Calculated properties

Task: estimate the HSE06 on r²SCAN geometries result for C-doped AlP (F-43m, 7.6×10²⁰ cm⁻³, 3.12% of Al sites substituted) (periodic array of neutral dopants, at the undoped r2SCAN lattice, no spin-orbit coupling) (remark: not checked against measurements).
Answer: dopant-induced VB edge shift (host-core reference) 0.033 eV, spectral weight PKm(k) of the valence band edge state 97 %, atom-projected weight of C at the valence band edge EV 0.5 %, energy of the minority-spin valence band edge relative to the majority-spin edge 0.013 eV, conduction-band shift ΔEc relative to the undoped crystal, aligned at the host cores 0.007 eV and retained spectral weight at the conduction band minimum (CBM) 95 %

Task: estimate the r²SCAN+rVV10 result for the band of the rock of CH3 bonded to Al and Ir (the lower in wavenumber of 2 such; one mode per cell) at the reacting site before the step Cl* + AlMe2* → AlMe2Cl (earlier: AlMe2Cl monomer dissociates at its bond to Cl) on uncovered (111) face of iridium (1.0 nm² cell).
Answer: fraction of the band's vibrational character from the assigned motion 79 %

Task: estimate the r2SCAN result for cleavage fracture on (101) planes in silicon dioxide in #92 (α-cristobalite structure, cut between atomic planes 0.43 Å apart, with O outermost on both sides).
Answer: cohesive stress at a rigid separation of 1.4 Å 15.7 GPa, cohesive stress at a rigid separation of 1.9 Å 4.92 GPa, cohesive stress at a rigid separation of 2.6 Å 1.31 GPa and cohesive stress at a rigid separation of 3.6 Å 0.21 GPa

Q: What does PBEsol give for the band of the O-H stretch of weakly hydrogen-bonded OH bonded to two Zn (one mode per cell) at the reacting site before the step O-HfCl3* + H2O → O-HfCl2(OH)* + HCl (earlier: HfCl4 binds at O-H and loses Cl as HCl) on OH-terminated amorphous InGaZnO4 (6.9 OH nm⁻²) (1.2 nm² cell) (remark: not checked against measurements; one small patch, and a learned potential made the glass; other bonds also changed, which the equation doesn't show; rough, from few k-points)?
A: The absolute IR intensity A per cell (E ∥ surface, both directions summed) is 4.5 km/mol.

Q: What does r2SCAN give for substitutional magnesium in cubic diamond (carbon) (net spin 2 μB at charge 0 and 1 μB at charge -1) (remark: such energies were too low in their lab check)?
A: The classical (Franck-Condon) emission energy for radiative electron capture at charge 0 is 2.61 eV, the vertical optical transition energy for electron ionization at q = -1 is 2.72 eV, the vertical photoluminescence energy for hole capture at charge -1 is 1.64 eV and the vertical absorption energy for exciting a valence band electron to the defect at charge 0 is 1.74 eV.

Q: What does binary-encounter-Bethe (BEB) theory on G0W0 levels//ωB97X-D3(BJ) give for gaseous AsHMe2 (name: dimethylarsine) (remark: not checked against measurements)?
A: The total electron-impact ionization cross section at 10 eV is 0.184 Å², the total electron-impact ionization cross section at 12 eV is 0.714 Å², the total electron-impact ionization cross section at 15 eV is 2.04 Å², the total electron-impact ionization cross section at 20 eV is 4.77 Å², the total electron-impact ionization cross section at 30 eV is 8.41 Å² and the total electron-impact ionization cross section at 50 eV is 10.9 Å².

Task: estimate the ωB97M-V/SMD//B3LYP-D4 with no outer waters result for [TeO2F(OH)]2- (solvent: water) (seesaw, singlet).
Answer: E_HOMO -8.892 eV, LUMO level (possibly a diffuse orbital) 0.974 eV, continuum solvation energy -958.0 kJ/mol and dipole moment μ about the centre of mass 7.29 D

Q: What does DD-r²SCAN give for a beryllium-for-gallium substitution complexed with a sulfur-for-oxygen substitution in β-gallium(III) oxide in #12 (in its lowest form at each charge) (remark: not checked against measurements)?
A: The trace of the relaxation volume tensor for q = +1, EF at the VBM is 1.7 Å³, the defect relaxation volume in charge state +1 at EF = E_CBM is 8.8 Å³, the dΔE_f/dε for (001) in-plane biaxial strain (positive in tension), q = +1, εF = 0 at the VBM is 88 meV/% and the dE^f/dε under [100] uniaxial tension, charge state +1, EF = EV is 73 meV/%.

Q: What does rev-vdW-DF2 give for the reaction HCOOH* → HCOO* + H* on Ru(0001) precovered with 0.6 p-cymene per nm² (1.59 nm² cell, cymene: p-cymene) (remark: this method missed its lab check on clean surfaces' barriers)?
A: The activation barrier relative to the adsorbed reactant is 0.24 eV and the activation barrier for the back reaction starting from separately adsorbed products is 1.33 eV.

Task: estimate the rev-vdW-DF2 result for the splitting of surface-bound CH3CH(CH3)NCH2 into surface-bound CH3CH(CH3)NCH and one hydrogen adatom on the nickel/silicon-terminated (010) face of NiSi (b the shortest axis, c the longest) (remark: this method missed its lab check).
Answer: activation barrier relative to the adsorbed reactant 1.04 eV and transition-state level on the energy profile, with the gas-phase reactant as zero -1.48 eV

Task: estimate the rev-vdW-DF2 result for CH2CHCHCH2 on Si-terminated hexagonal MoSi2(10-11).
Answer: nearest-neighbour C_ads–Si_surf distance 1.94 angstrom and r_max(C–C), adsorbate-internal bonds 1.50 angstrom

Q: What does HSE06 ΔSCF give for a Si atom (bonded to 2 O at 1.60 to 1.61 Å, 1 N at 1.84 Å and 1 Si at 2.48 Å; 1.5 Å from the defect's centre; 0.9 Å into the amorphous SiO2 from the interface) at an O vacancy (charge 0; 1.4 Å into the amorphous SiO2 from the interface) in a stack of SiO2 on GaN(1-100) (remark: atoms' shifts narrowly missed their lab check; one small model of the interface; the frozen core made Si's shifts 12% too large in test molecules)?
A: The Si 2p core-level shift relative to the same atom in the defect-free structure is -0.63 eV.

Task: estimate the r²SCAN + T-matrix and Boltzmann transport result for a silicon-for-nitrogen substitution in 2H-aluminum nitride (charge +1, 2 unpaired electrons, no free-carrier scattering, 1e20 defects/cm³, averaged over directions) (remark: this method missed its lab check on dopants that give free carriers; the defect's scattering is probably a little low; leaves out scattering by the defect's spin or reorientation).
Answer: phononic thermal conductivity kph at 200 K 118 W/(m K), phononic thermal conductivity kph at 400 K 77.3 W/(m K) and phononic thermal conductivity kph at 600 K 59.5 W/(m K)

Q: What does r²SCAN+rVV10//rev-vdW-DF2 give for H2 adsorbed on Mo(321) precovered with 7.2 Br per nm² (1.11 nm² cell) (remark: the same calculation in rev-vdW-DF2 missed its lab check on clean surfaces; it may split as it lands)?
A: The change in adsorbate binding energy from the clean surface (positive = weakened, negative = strengthened) is 0.23 eV.

Q: What does rev-vdW-DF2 give for the reaction CH3CH2CH2CH* → CH3CH2CH2C* + H* on Co/Si-terminated CoSi2(110) (remark: this method missed its lab check)?
A: The activation barrier relative to the adsorbed reactant is 1.38 eV.

Task: estimate the HSE06 on r²SCAN geometries result for an O atom (bonded to 3 In and 1 Zn; 2.56 Å from the defect) at an O vacancy with one H 2.2 Å away (charge -1; as H on metal; the missing O was bonded to 4 In; the metals nearest to the vacant site are In at 1.8 Å, In at 2.0 Å, In at 2.4 Å, In at 2.6 Å and In at 3.7 Å) in amorphous oxide with a metal composition of In:Ga:Zn = 3:1:1 (remark: such values missed their lab check; a learned potential made the glass; it may ionize in a larger cell; metals trap two of the electrons, and in HSE06 such forms are almost never as stable as charge +1).
Answer: oxygen-17 quadrupolar coupling C_Q 2.51 MHz